{"formula": "CoPtSe4", "sg": "P2/m", "case": "-3% [010] uniaxial strain", "xc": "r²SCAN", "density of states within about 0.2 eV of the Fermi level [states/eV per atom]": 0.325}
{"formula": "LaPtGe3", "sg": "I4mm", "case": "+1.5% uniaxial strain along [001]", "xc": "r2SCAN+SOC", "density of states within about 0.2 eV of the Fermi level [states/eV per atom]": 0.255, "energy relative to the unstrained cell [meV/atom]": 1.617, "uniaxial stress, positive in tension [GPa]": 1.664}
{"formula": "rhombohedral Sb", "case": "ε_biax = -1% in the (11-20) plane", "xc": "r2SCAN+D3(BJ)-ATM", "remark": "doubtful: the k-mesh, or the interpolation on it, may be too coarse", "density of states within about 0.2 eV of the Fermi level [states/eV per atom]": 0.058}
{"formula": "TiRu2IrAl2", "sg": "Cmmm", "xc": "r²SCAN", "density of states within about 0.2 eV of the Fermi level [states/eV per atom]": 0.320, "Drude plasma energy (mean over directions) [eV]": 4.642, "resistivity times mean free path, ρλ (mean over directions) [10⁻¹⁶ Ω m²]": 15.33}
{"formula": "MoPd4", "sg": "R-3m", "case": "ε_biax = -1.5% in the (0001) plane", "xc": "HSE06", "density of states within about 0.2 eV of the Fermi level [states/eV per atom]": 0.796, "energy relative to the unstrained cell [meV/atom]": 8.908, "mean in-plane stress, positive in tension [GPa]": -6.931}
{"formula": "ScZr2MgN", "sg": "P4/mmm", "xc": "LDA", "density of states within about 0.2 eV of the Fermi level [states/eV per atom]": 0.482}
{"formula": "MnPd3", "sg": "Pm-3m", "case": "same cell size and shape as MnNi3", "xc": "r²SCAN", "density of states within about 0.2 eV of the Fermi level [states/eV per atom]": 0.744, "mean Fermi velocity [10⁵ m/s]": 4.024, "spin polarisation near the Fermi level [%]": 5.08, "largest spin moment on one atom [μB]": 3.774, "experiment": "unstrained MnPd3 (phase not stated): ordered moment 4 μB (for Mn, neutron diffraction)"}
{"formula": "Hf3TaN4", "sg": "Pmm2", "xc": "PBEsol", "density of states within about 0.2 eV of the Fermi level [states/eV per atom]": 0.311}
{"formula": "HfV3C4", "sg": "Pm-3m", "xc": "r²SCAN", "density of states within about 0.2 eV of the Fermi level [states/eV per atom]": 0.533, "shear modulus (Hill average) [GPa]": 203.9, "Young's modulus (Hill average) [GPa]": 494.7, "elastic constant C11 [GPa]": 593.9, "elastic constant C12 [GPa]": 134.3, "elastic constant C44 [GPa]": 188.2}
{"formula": "ordered Ge0.5Si3.5C", "sg": "R3m", "case": "at 6 GPa", "xc": "PBEsol", "density of states within about 0.2 eV of the Fermi level [states/eV per atom]": 0.149}
{"formula": "La2PtZnN", "sg": "P4/mmm", "xc": "MS-B86bl", "density of states within about 0.2 eV of the Fermi level [states/eV per atom]": 0.479}
{"formula": "TiPtS2Se2", "sg": "P-3m1", "case": "at 4.5 GPa", "xc": "rVV10", "density of states within about 0.2 eV of the Fermi level [states/eV per atom]": 0.244}
{"formula": "ZrRhAu2", "sg": "P4/mmm", "xc": "HSE06", "density of states within about 0.2 eV of the Fermi level [states/eV per atom]": 0.716, "mean Fermi velocity [10⁵ m/s]": 3.157}
{"formula": "TiF", "sg": "R-3m", "case": "at 3 GPa", "xc": "r2SCAN+D3(BJ)", "density of states within about 0.2 eV of the Fermi level [states/eV per atom]": 0.313, "mean Fermi velocity [10⁵ m/s]": 1.647}
{"formula": "TiMo2Cu", "sg": "F-43m", "xc": "MS1", "density of states within about 0.2 eV of the Fermi level [states/eV per atom]": 1.080, "mean Fermi velocity [10⁵ m/s]": 2.658}
{"formula": "WAl3", "sg": "Pm-3m", "case": "on the lattice of TiAl3", "xc": "r²SCAN", "density of states within about 0.2 eV of the Fermi level [states/eV per atom]": 0.737, "mean Fermi velocity [10⁵ m/s]": 4.239}
{"formula": "La2SbO2", "sg": "I4/mmm", "xc": "r²SCAN", "density of states within about 0.2 eV of the Fermi level [states/eV per atom]": 0.169, "Drude plasma energy (mean over directions) [eV]": 4.073, "Drude plasma energy (in the basal plane) [eV]": 4.985, "Drude plasma energy (along c) [eV]": 0.256, "resistivity times mean free path, ρλ (mean over directions) [10⁻¹⁶ Ω m²]": 27.41, "resistivity times mean free path, ρλ (in the basal plane) [10⁻¹⁶ Ω m²]": 18.30}
{"formula": "Ba2MgCu", "sg": "R3m", "case": "same cell size and shape as Ba2MgPd", "xc": "PBEsol", "density of states within about 0.2 eV of the Fermi level [states/eV per atom]": 0.874, "mean Fermi velocity [10⁵ m/s]": 3.655, "Drude plasma energy (mean over directions) [eV]": 3.153, "Drude plasma energy (in the basal plane) [eV]": 3.447, "Drude plasma energy (along c) [eV]": 2.459, "resistivity times mean free path, ρλ (mean over directions) [10⁻¹⁶ Ω m²]": 21.38}
{"formula": "MgRh2NiC", "sg": "P4/mmm", "case": "ε_biax = -1.6% in the (110) plane", "xc": "LDA", "density of states within about 0.2 eV of the Fermi level [states/eV per atom]": 0.274, "energy relative to the unstrained cell [meV/atom]": 7.460, "mean in-plane stress, positive in tension [GPa]": -6.279}
{"formula": "TiAl3-type Pd3In", "sg": "I4/mmm", "case": "at 2.5 GPa", "xc": "SCAN", "density of states within about 0.2 eV of the Fermi level [states/eV per atom]": 0.379, "mean Fermi velocity [10⁵ m/s]": 6.914}
{"formula": "VSnS2Se2", "sg": "P-3m1", "xc": "LDA", "density of states within about 0.2 eV of the Fermi level [states/eV per atom]": 0.362, "spin polarisation near the Fermi level [%]": 12.61, "largest spin moment on one atom [μB]": 0.661}
{"formula": "CsNiH", "sg": "Cmcm", "xc": "PBEsol", "density of states within about 0.2 eV of the Fermi level [states/eV per atom]": 0.358, "shear modulus (Hill average) [GPa]": 7.45, "Young's modulus (Hill average) [GPa]": 20.03, "Poisson's ratio (Hill average)": 0.344, "longitudinal speed of sound in a polycrystal [km/s]": 2.536, "transverse speed of sound in a polycrystal [km/s]": 1.238}
{"formula": "Pd5SnSi", "sg": "P4/mmm", "xc": "LDA", "density of states within about 0.2 eV of the Fermi level [states/eV per atom]": 0.136}
{"formula": "HfNbSi", "sg": "Ima2", "xc": "PBEsol", "density of states within about 0.2 eV of the Fermi level [states/eV per atom]": 0.581, "shear modulus (Hill average) [GPa]": 118.1, "Young's modulus (Hill average) [GPa]": 288.9, "Poisson's ratio (Hill average)": 0.223, "longitudinal speed of sound in a polycrystal [km/s]": 5.823, "transverse speed of sound in a polycrystal [km/s]": 3.478}
{"formula": "IrNiCu", "sg": "I4mm", "xc": "r2SCAN+SOC", "density of states within about 0.2 eV of the Fermi level [states/eV per atom]": 1.246, "mean Fermi velocity [10⁵ m/s]": 2.509}
{"formula": "Ta2Ti3CN4", "sg": "P-6m2", "xc": "r²SCAN", "density of states within about 0.2 eV of the Fermi level [states/eV per atom]": 0.328, "spin polarisation near the Fermi level [%]": 3.10, "largest spin moment on one atom [μB]": 0.639}
{"formula": "La2Y2PSbBi2", "sg": "P2/m", "case": "-1.2% biaxial strain in the (100) plane", "xc": "PBEsol", "density of states within about 0.2 eV of the Fermi level [states/eV per atom]": 0.179, "energy relative to the unstrained cell [meV/atom]": 2.421, "mean in-plane stress, positive in tension [GPa]": -1.066}
{"formula": "Hf2AlSi2", "sg": "Immm", "case": "ε_biax = -0.8% in the (010) plane", "xc": "r²SCAN", "density of states within about 0.2 eV of the Fermi level [states/eV per atom]": 0.380, "energy relative to the unstrained cell [meV/atom]": 1.851, "mean in-plane stress, positive in tension [GPa]": -2.225}
{"formula": "CoNiGeSi3", "sg": "R3m", "case": "+1.6% [0001] uniaxial strain", "xc": "LDA", "density of states within about 0.2 eV of the Fermi level [states/eV per atom]": 0.192}
{"formula": "MnPd5", "sg": "Cmmm", "xc": "r2SCAN+rVV10", "density of states within about 0.2 eV of the Fermi level [states/eV per atom]": 0.749, "spin polarisation near the Fermi level [%]": -22.31, "largest spin moment on one atom [μB]": 4.241}
{"formula": "Ca2PdAu", "sg": "Fm-3m", "xc": "HSE06", "density of states within about 0.2 eV of the Fermi level [states/eV per atom]": 0.305, "mean Fermi velocity [10⁵ m/s]": 9.599}
{"formula": "Mo3Al5", "sg": "Fmm2", "xc": "r²SCAN", "density of states within about 0.2 eV of the Fermi level [states/eV per atom]": 0.607}